Simulation summary

At the revPBE level, Rb3Ag2AuC6N6 (space group P-1) (remark: doubtful) shows a m_h* (harmonic average over directions) of 3.008 m_0.
At the PBE level, the (010) surface of VTaO4 (space group Cmmm) (6.7 Å film) shows a surface energy per unit area of 0.40 J m⁻².
According to LDA, molybdenum phosphide(11-20) (space group P-6m2, no. 187) (4.8 Å film) has a surface energy per unit area of 2.68 J m⁻².
At the HSEsol level, the (010) facet of tantalum vanadium oxide (TaVO5) (space group P21/m, no. 11) (5.6 Å film) shows a computed E_g^dir of 3.736 eV.
At the rSCAN level, a two-dimensional structure of SSeW (space group R3m, no. 160) (2 layers) (remark: doubtful) shows an EA of 4.70 eV.
At the SevenNet-0 (machine-learned potential) level, aluminum indium oxide (Al3InO6) (space group Pc, no. 7) shows a formation enthalpy of -2.57 eV/atom.
At the r2SCAN level, CN4Nb2Ti3 (space group Cm, no. 8) shows an electronic density of states near the Fermi level (within about 0.4 eV) of 0.384 states/eV per atom.
According to HSE06, Al5As3P2(100) (space group I-4m2, no. 119) (5.9 Å film) has a computed band-gap energy of 0.88 eV.
According to r2SCAN, the As_Si defect (5-fold site) in strontium gold silicide (SrAuSi3) (space group I4mm, no. 107) (1 in 15) has a ΔE_sub of -0.12 eV.
At the vdW-DF-cx level, ω-zirconium(0001) (14.5 Å film) shows a work function Φ of 2.85 eV. In the lab, Zr (P63/mmc) shows a work function of 4.05 eV (thermionic).
At the PBEsol level, a neutral O vacancy in EuO (space group Fm-3m) (32-atom cell) shows a M_tot per cell of 112.4 μB and a largest on-site spin moment of 6.543 μB.
According to PW91, nickel hydride(001) (space group Fm-3m, no. 225) (7.4 Å film) (remark: doubtful: it includes the strain energy of another functional's geometry) has a surface energy per unit area of 1.21 J m⁻².